When a neutral S monovacancy (site 2 of 3) in monoclinic ordered WS1.5Te0.5 (P2/m) (24-atom cell, from the pure elements) is calculated with r2SCAN+D3(BJ), the energy of formation is 3.9 eV.
When neutral Ga on the Ru site (14-fold site) in rhombohedral Zr3Ru4Ga (R-3m) (32-atom cell, from the pure elements) is calculated with GGA-PBEsol, the energy of formation is 0.4 eV.
When a neutral Ca monovacancy in trigonal Ca2PbI6 (P-31m) (27-atom cell, from the pure elements) is calculated with rVV10, the energy of formation is 6.4 eV.
We ran AM05 on a neutral Sb vacancy (next to 1 Al and 3 In) in In5Al2As4Sb3 (Cm) (28-atom cell, from the pure elements) (remark: doubtful: it includes the strain energy of another functional's geometry) and found that its energy of formation is 2.4 eV.
We ran GGA-PBEsol on a neutral Ti vacancy in TiVWSi6 (P2) (36-atom cell, from the pure elements) and found that its energy of formation is 3.5 eV.
We ran HSE on neutral Mg on the Zn site in tetragonal MgLaZn2In (I-4m2) (25-atom cell, from the pure elements) (remark: doubtful: it includes the strain energy of another functional's geometry) and found that its energy of formation is 0.7 eV.
We ran GGA-PBEsol on neutral Au on the In site (site 1 of 2) in tetragonal Au15AgIn4 (P4/mmm) (40-atom cell, from the pure elements) and found that its energy of formation is 0.4 eV.
When neutral Cu on the In site in tetragonal Pd9CuIn2 (P4/mmm) (24-atom cell, from the pure elements) is calculated with optB88-vdW (remark: doubtful: it includes the strain energy of another functional's geometry), the energy of formation is 1.1 eV.
When a neutral Si monovacancy in orthorhombic PtSiSb (Pbca) (24-atom cell, from the pure elements) is calculated with r2SCAN+D3(BJ)+SOC (remark: doubtful: it includes the strain energy of another functional's geometry), the energy of formation is 2.5 eV.
When a neutral Ag monovacancy (next to 5 Ag, 1 Ru and 8 Sc) in tetragonal Sc4RuAg3 (P4/mmm) (32-atom cell, from the pure elements) is calculated with HSE (remark: doubtful: it includes the strain energy of another functional's geometry), the energy of formation is 1.5 eV.
When a neutral Nb vacancy (site 2 of 2) in TiNb4WC4 (P-1) (30-atom cell, from the pure elements) is calculated with SCAN+rVV10 (remark: doubtful: it includes the strain energy of another functional's geometry), the energy of formation is 4.3 eV.
When a neutral Ta vacancy (15-fold site) in Ta4Cr3 (P6/mmm) (28-atom cell, Cr-rich) is calculated with r²SCAN, the energy of formation is 4.9 eV.
When a neutral Pt interstitial in tetragonal BaPt2Al2 (P4/nmm) (30-atom cell, from the pure elements) is calculated with r2SCAN+D3(BJ) (remark: doubtful: it includes the strain energy of another functional's geometry), the energy of formation is 0.2 eV.
We ran r²SCAN on a neutral Lu monovacancy in monoclinic LuTaO4 (lutetium tantalate) (P21/c) (48-atom cell, from the pure elements) and found that its energy of formation is 14.8 eV.
When a neutral Se monovacancy (site 6 of 6) in a sheet of Hf3ZrS2Se6 (36-atom cell, from the pure elements) is calculated with GGA-PBEsol (remark: doubtful), the energy of formation is 2.8 eV.
We ran HSE on neutral Sb on the Rh site (site 2 of 2) in orthorhombic Rh2Sb (Pnma) (24-atom cell, Rh-rich) (remark: doubtful: it includes the strain energy of another functional's geometry) and found that its energy of formation is 4.3 eV.
We ran GGA-PBEsol on a neutral Ge monovacancy (site 3 of 4) in monoclinic Y3Mn2Ge7 (P2/m) (24-atom cell, from the pure elements) and found that its energy of formation is 2.1 eV.
We ran HSE on a neutral B interstitial in orthorhombic W3RhB3 (Cmcm) (42-atom cell, from the pure elements) (remark: doubtful: it includes the strain energy of another functional's geometry) and found that its energy of formation is 3.3 eV.
We ran PET-MAD-S 1.6 (machine-learned potential) on neutral Sc on the Bi site in orthorhombic Sc5Si2Bi (Fmmm) (32-atom cell, from the pure elements) and found that its energy of formation is 3.4 eV.
We ran GGA-PBEsol on a neutral Au vacancy (4-fold site) in Ba2MgAu3Zn4 (P-4m2) (30-atom cell, from the pure elements) and found that its energy of formation is 1.8 eV.
We ran DFT-LDA on a neutral Y-on-Mg antisite (4-fold site) in Mg4YCu2 (R-3m) (28-atom cell, from the pure elements) (remark: doubtful: it includes the strain energy of another functional's geometry) and found that its energy of formation is 0.4 eV.
We ran r²SCAN on neutral Ti on the Ag site (4-fold site) in rhombohedral Ti3Ag3S8 (R-3m) (28-atom cell, from the pure elements) and found that its energy of formation is -2.7 eV.
When neutral Si on the Ti site in monoclinic HfTiMoSi6 (P2) (36-atom cell, from the pure elements) is calculated with GGA-PBEsol, the energy of formation is 4.2 eV.
When a neutral Mn-on-Mo antisite in TaNbMoMn (F-43m) (32-atom cell, from the pure elements) is calculated with optPBE-vdW, the energy of formation is -0.2 eV.
When a neutral S monovacancy (site 7 of 7) in trigonal TaW3S7Te (P3m1) (36-atom cell, from the pure elements) is calculated with HSE06+D3(BJ) (remark: doubtful: it includes the strain energy of another functional's geometry), the energy of formation is 3.3 eV.
When a neutral C interstitial in Pd13Cu3 (Amm2) (32-atom cell, Pd-rich) is calculated with r2SCAN+D3(BJ), the energy of formation is 0.5 eV.
When a neutral Rh vacancy in Hf2TiRh2NiAl3 (Amm2) (27-atom cell, from the pure elements) is calculated with HSE (remark: doubtful: it includes the strain energy of another functional's geometry), the energy of formation is 3.6 eV.
We ran GGA-PBEsol on neutral Ga on the Pt site in tetragonal Ir3PtGa4 (P4/mmm) (32-atom cell, from the pure elements) and found that its energy of formation is 1.9 eV.
When a neutral B vacancy (site 1 of 2) in Ba2YbB2O6Cl (P21/m) (48-atom cell, from the pure elements) is calculated with TM (remark: doubtful: it includes the strain energy of another functional's geometry), the energy of formation is 9.4 eV.
We ran GGA-PBEsol on a neutral O monovacancy (site 2 of 3) in monoclinic NiTl2PbO6 (C2) (30-atom cell, from the pure elements) (remark: doubtful: the cell isn't fully relaxed) and found that its energy of formation is 1.8 eV.
We ran PET-OMat-S (machine-learned potential) on a neutral Sc vacancy (16-fold site) in ScFe3 (R-3m) (36-atom cell, Fe-rich) and found that its energy of formation is 3.0 eV.
We ran BEEF-vdW on a neutral Cu vacancy (next to 1 Au, 1 Cu and 6 Sn) in Au2Cu3InSn6 (Cm) (36-atom cell, from the pure elements) (remark: doubtful: it includes the strain energy of another functional's geometry) and found that its energy of formation is 0.1 eV.